Within r2SCAN meta-GGA, a Zn atom (with a share of the trapped electrons; neighbours O at 2.00, 2.11 and 2.12 Å; nearest metal Zn at 2.53 Å; 1.54 Å from the defect) at an O vacancy holding one H (charge -1; as H on metal; the missing O was bonded to 3 In and 1 Zn; nearest metals Zn at 1.5 Å, Zn at 1.7 Å, Zn at 1.8 Å, Zn at 2.4 Å and Zn at 3.2 Å) in InGaZnO4 in the amorphous state (remark: not checked against measurements; a learned potential made the glass; metals trap two of the electrons, and in HSE06 such forms are almost never as stable as charge +1; includes a lasting rearrangement of the glass; without the cell's charged background, about 0.2 eV higher per unit of positive charge; with the core hole its sign may differ) is found to have an initial-state chemical shift of the Zn 1s binding energy from its mean in the defect-free film of 0.89 eV and an initial-state Zn 1s core-level shift (CLS) from the same atom's binding energy in the pristine structure of 0.74 eV.
Within r2SCAN meta-GGA, P at the Si position paired with N at the O position in quartz (silicon(IV) oxide) (P3221) (charge 0, C1 symmetry, local vibrational mode: the 3rd highest of 3, in a phonon gap) is found to have a fraction of the mode's kinetic energy on an O atom 1.57 Å from the defect's P (larger fraction of 2 such atoms) of 0.34, a fractional contribution to the mode's kinetic energy from the smaller contributor of 2 oxygen atoms 1.57 Å from the defect's phosphorus of 0.30 and a fractional contribution of the defect's phosphorus atom to the kinetic energy of the mode of 0.14.
Within rev-vdW-DF2, the net deposition reaction RuF5 (g) + 5⁄6 (CH3)2NNH2 (g) -> Ru (s) + 5⁄3 HCN (g) + 5 HF (g) (remark: this method missed its lab check, putting depositions too far uphill) is found to have an electronic contribution to the reaction energy of -1.87 eV, a Gibbs free energy change at 200 °C for gaseous reactants and products each at 1 bar of -5.37 eV, a Gibbs free energy change at 300 °C for gaseous reactants and products each at 1 bar of -6.04 eV and a Gibbs free energy change at 400 °C for gaseous reactants and products each at 1 bar of -6.70 eV.